[r²SCAN] orthorhombic Cu2AlS3(011) slab (space group Imm2), top layer Cu, then S and Al: E_vac − EF = 5.41 eV
[r²SCAN] cubic Laves phase HfNi2(111) slab, top layer Hf, then Ni: E_vac − EF = 4.20 eV
[r²SCAN] BaCa3Zn2 (space group P4mm), (101) surface, ending in Ca over Ca and BaCa: E_vac − EF = 2.83 eV
[r²SCAN] monoclinic Ta3Te4(60-1) slab (space group C2/m), top layer Ta, then a half-occupied layer of Te, Ta, a half-occupied layer of Te and Ta: E_vac − EF = 4.08 eV
[r²SCAN] CaZnSn (space group P63mc), (0001) surface, ending in Zn over Sn: E_vac − EF = 4.40 eV
[r²SCAN] orthorhombic ScRuGe2(010) slab (space group Pbam), top layer a half-occupied layer of Ru, then 2 Sc: E_vac − EF = 3.38 eV
[r²SCAN] orthorhombic Rh5Ga2As(010) slab (space group Pbam), top layer a half-occupied layer of RhAs, then Rh: E_vac − EF = 4.62 eV
[r²SCAN] SrRuO3 (space group C2221), (110) surface, ending in Sr over O: E_vac − EF = 3.06 eV; vs observed: SrRuO3 (perovskite, Pnma): work function = 5.2 eV
[r²SCAN] tetragonal RhPtIn4(001) slab (space group P4/mmm), top layer a half-occupied layer of Pt, then 2 In: E_vac − EF = 4.33 eV
[r²SCAN] cubic Fe13Ge3(111) slab (space group Pm-3m), top layer Fe (out of 4 Fe), then 3 Fe (out of 4 Fe) and FeGe3: E_vac − EF = 3.92 eV
[r²SCAN] tetragonal Co8Zn(100) slab (space group I4/mmm), top layer a half-occupied layer of Co2Zn, then 3 Co: E_vac − EF = 4.56 eV
[r²SCAN+rVV10] orthorhombic Ba6Bi3O(221) slab (space group Cmc2_1), top layer 2 Ba, then Ba: E_vac − EF = 2.06 eV
[r²SCAN] cubic Nb6MnRh(100) slab (space group Pm-3), top layer a half-occupied layer of Nb, then Nb2Rh: E_vac − EF = 4.05 eV
[r²SCAN] orthorhombic CaMg2Pt(010) slab (space group Pnma), top layer Mg, then CaPt: E_vac − EF = 3.28 eV
[r²SCAN] Ca2PdPtSn4 (space group Amm2), (010) surface, ending in Ca2PdPtSn4 over Ca2PdPtSn4: E_vac − EF = 3.93 eV
[r²SCAN] TaWIr6 (space group P-6m2), (10-10) surface, ending in 2 Ir over WIr: E_vac − EF = 5.11 eV